Simulation summary

rhombohedral AlBiO₃ (-1.2% uniaxial strain along [11-20]) was studied in DFT (PBEsol), where its volume equals 10.9 Å³ per atom. Within SCAN+rVV10, cubic LuCs₃F₆ [Fm3̄m] is found to have a formation energy of -3.55 eV per atom. monoclinic La₂SiO₅ [C2/c] was studied in DFT (PBEsol), where its hole mass (harmonic mean over directions) equals 2.059 m_e. tetragonal Cd₃SnSe₄ [I4/mmm] (-2% biaxial strain in the (001) plane) was studied in DFT (r2SCAN), where its strain normal to the (001) plane equals 1.409 %. Within hybrid DFT (HSE06), cubic Os₂Er [Fd3̄m] is found to have a net magnetic moment of 0.92 μB per atom. In the lab, Os2Er (MgZn2 type, P63/mmc) shows a saturation moment per atom of 1.8 μB (0 K). Within DFT (PBEsol), tetragonal SnNiRhLaSb [P4/nmm] (-1% biaxial strain in the (100) plane) is found to have a calculated band gap of 0.00 eV. C26H12S8 [P-1] was studied in vdW-DF (remark: doubtful), where its hole mass (harmonic mean over directions) equals 1.228 m_e. YScO3 [Pnma] (-3% uniaxial strain along [001]) was studied in DFT (r2SCAN), where its median energy of the optical transitions equals 8.972 eV, its energy relative to the unstrained cell equals 8.006 meV/atom and its uniaxial stress, positive in tension equals -6.553 GPa. Hf4MnGa [P4/mcc] was studied in SevenNet-0 (machine-learned potential), where its lowest optical phonon at the zone centre (negative if imaginary) equals 58.37 cm⁻¹. Within HSE06+D3(BJ), monoclinic C₅H₇N₃O₃ [P2₁/c] is found to have a calculated band gap of 3.14 eV. orthorhombic SnAl₂Sr₃Ge [Imm2] was studied in DFT (PBEsol), where its calculated band gap equals 0.00 eV. monoclinic Sn₃NbS₃Se₅ [Pm] was studied in rev-vdW-DF2, where its volume equals 25.0 Å³ per atom.